r2SCAN predicts that the (100) surface plane of Sc4SiTe3 in I4/mmm, No. 139 (5.7 Å film) has a mean nearest-neighbour distance of 2.772 angstrom, a slab thickness d between the centres of the outermost atoms of 3.676 angstrom and a minimum nearest-neighbour distance of 2.585 angstrom.
HSE06 gives the (010) surface plane of BeZnTe2 in Cm, No. 8 (6.2 Å film) a mean nearest-neighbour distance of 2.454 angstrom, a slab thickness d between the centres of the outermost atoms of 4.592 angstrom and a minimum nearest-neighbour distance of 2.368 angstrom.
r2SCAN predicts that the (010) surface plane of Ta2Se3 in P21/m, No. 11 (10.1 Å film) has a mean nearest-neighbour distance of 2.546 angstrom, a slab thickness d between the centres of the outermost atoms of 9.793 angstrom and a minimum nearest-neighbour distance of 2.472 angstrom.
r2SCAN gives the (001) surface plane of Ti3Zn2N in P4132, No. 213 (10.1 Å film) a mean nearest-neighbour distance of 2.172 angstrom, a slab thickness d between the centres of the outermost atoms of 9.488 angstrom and a minimum nearest-neighbour distance of 1.837 angstrom.
r2SCAN predicts that the (101) surface plane of Ta4GeSi in P4/mcc, No. 124 (3.9 Å film) has a mean nearest-neighbour distance of 2.587 angstrom, a slab thickness d between the centres of the outermost atoms of 2.764 angstrom and a minimum nearest-neighbour distance of 2.504 angstrom.
r2SCAN predicts that the (11-20) surface plane of LaAu2ZnGa2 in P-3m1, No. 164 (6.6 Å film) has a mean nearest-neighbour distance of 2.690 angstrom, a slab thickness d between the centres of the outermost atoms of 4.819 angstrom and a minimum nearest-neighbour distance of 2.561 angstrom.
r2SCAN predicts that the (100) surface plane of aluminum arsenate in Cmmm, No. 65 (6.0 Å film) has a mean nearest-neighbour distance of 1.752 angstrom, a slab thickness d between the centres of the outermost atoms of 5.747 angstrom and a minimum nearest-neighbour distance of 1.688 angstrom.
PBEsol predicts that the (110) surface plane of Ru2CoCuAl4 in P4mm, No. 99 (4.2 Å film) has a mean nearest-neighbour distance of 2.486 angstrom, a slab thickness d between the centres of the outermost atoms of 2.274 angstrom and a minimum nearest-neighbour distance of 2.391 angstrom.
PBEsol predicts that the (101) surface plane of WCo3Al2 in P4/mmm, No. 123 (5.3 Å film) has a mean nearest-neighbour distance of 2.383 angstrom, a slab thickness d between the centres of the outermost atoms of 4.435 angstrom and a minimum nearest-neighbour distance of 2.345 angstrom.
PBEsol predicts that the (110) surface plane of barium hexaboride in Pm-3m, No. 221 (12.0 Å film) has a mean nearest-neighbour distance of 1.897 angstrom, a slab thickness d between the centres of the outermost atoms of 10.63 angstrom and a minimum nearest-neighbour distance of 1.595 angstrom.
r2SCAN predicts that the (10-10) surface of Y4Zn3Sn in R-3m (5.8 Å film) has a mean nearest-neighbour distance of 2.970 angstrom, a slab thickness d between the centres of the outermost atoms of 4.471 angstrom and a minimum nearest-neighbour distance of 2.873 angstrom.
PBEsol predicts that the (110) surface plane of HfFeRhAl in F-43m, No. 216 (10.8 Å film) has a mean nearest-neighbour distance of 2.592 angstrom, a slab thickness d between the centres of the outermost atoms of 8.729 angstrom and a minimum nearest-neighbour distance of 2.535 angstrom.
PBEsol gives a (110) slab of Pd2AuBi (about 9 Å thick, with Pt for the outermost Au) a mean nearest-neighbour distance of 2.736 angstrom, a thickness t measured between outermost atomic centres of 7.271 angstrom and a dNN between a substituted site and the rest of the film of 2.729 angstrom.
r2SCAN predicts that the (100) surface of Ba4SbBiO in I4mm (7.8 Å film) has a mean nearest-neighbour distance of 2.959 angstrom, a slab thickness d between the centres of the outermost atoms of 5.924 angstrom and a minimum nearest-neighbour distance of 2.569 angstrom.
r2SCAN gives the (10-10) surface plane of BaRh2Sn in P63/mmc, No. 194 (3.9 Å film) a mean nearest-neighbour distance of 2.676 angstrom, a slab thickness d between the centres of the outermost atoms of 3.841 angstrom and a minimum nearest-neighbour distance of 2.663 angstrom.
PBEsol gives a (110) film of CoV (about 10 Å thick, with Cu for the outermost Co) a mean nearest-neighbour distance of 2.431 angstrom, a thickness t measured between outermost atomic centres of 8.823 angstrom and a dNN between a substituted site and the rest of the film of 2.568 angstrom.